[B2GP-PLYP-D3(BJ)//ωB97X-D3(BJ)] gas-phase dissociative electron attachment e⁻ + V(OiPr) → V⁻ + OiPr (remark: not checked against measurements): 0 K thermochemical threshold energy = 3.50 eV
[DFT-PBEsol] Au (Fm-3m), Fe on Au's site (remark: this method missed its lab check): formation energy change ΔE_form for a -1.5% hydrostatic change in cell volume = -66 meV, formation energy change ΔE_form for a +1.5% hydrostatic change in cell volume = 60 meV, formation energy shift under -2% in-plane biaxial strain on (111) = -92 meV, formation energy shift under +2% in-plane biaxial strain on (111) = 20 meV, change in defect formation energy at -1% strain under uniaxial stress along [100] = -5 meV, change in defect formation energy at +1% strain under uniaxial stress along [100] = 1 meV
[detailed balance with unit sticking on rev-vdW-DF2] N(CH₃)₃ adsorbate on Al₃Ta(110), Al-terminated (remark: this method missed its lab check on binding energies): log10 of the desorption rate constant in s⁻¹ at 200 °C = 6.2, log10 of the desorption rate constant in s⁻¹ at 300 °C = 7.9, log10 of the desorption rate constant in s⁻¹ at 400 °C = 9.1
[DFT (r2SCAN)] wurtzite Al0.67Sc0.33N with Be on 8.33% of the cation sites and O on 8.33% of the anion sites, stress-free, one quasi-random Al28Sc16Be4N44O4 cell, single domain (remark: not checked against measurements; functionals disagree widely): piezoelectric coefficient e33 = 2.42 C/m2